Simulation summary

crystal  case  theory  remark  log10 of the reaction probability per collision from the gas (300 °C, if the layer doesn't block it)
reaction MoH2Cp2* → MoHCp2* + H* on Mo(110) precovered with 11.4 O per nm²  1.75 nm² of surface per periodic cell  harmonic transition-state theory on RPBE//rev-vdW-DF2  the layer has a lower arrangement that the search missed; the barrier may be far too high, as the path may not begin at the reactant's lowest pose; the layer rearranges into a higher form than its reference, and a lower one may exist; only an estimate, as no saddle converged; may be too fast, as any rise to the separated fragments isn't counted  -15.5
the reaction Al(CH3)3* → Al(CH3)2* + CH3* on Al/Sc-terminated Al3Sc(111) precovered with 7.7 Br per nm²  1.16 nm² cell  harmonic transition-state theory on RPBE//rev-vdW-DF2  may be too fast, as any rise to the separated fragments isn't counted  -33.9
conversion of adsorbed H<sub>2</sub>O to adsorbed OH plus adsorbed hydrogen on Ru(10-15) covered beforehand by 2.2 TMM per nm²  1.35 nm² cell, tmm: trimethylenemethane  harmonic transition-state theory on rev-vdW-DF2  this method missed its lab check on clean surfaces' barriers; the layer has a lower arrangement that the search missed; counts from the reactant's rearranged layer; the search may have missed a lower arrangement of the layer; any barrier to entering the layer is left out  -1.9
reaction HCOOH* → HCO* + OH* on Ir(111) precovered with 1.9 (MeCp) per nm²  1.61 nm² of surface per periodic cell  harmonic transition-state theory on r²SCAN+rVV10//rev-vdW-DF2  the same calculation in rev-vdW-DF2 missed its lab check on clean surfaces' barriers; any barrier to entering the layer is left out  -0.2